Formula, System, Theory, Remark, "Ea,overall (largest rise from any state to a later one, incl. desorption) [eV]"
"fluorinated α-Al2O3(0001), with 15.3 F per nm²", "ligand transfer F* + B(CH3)3 → CH3* + BF(CH3)2, which hands CH3 to a top Al atom (originally bonded to 3 O and 3 F), 1.37 nm² cell", r2SCAN+rVV10, this method missed its lab check on barriers; a surface atom is also pulled from its site; the product has a lower form, 3.02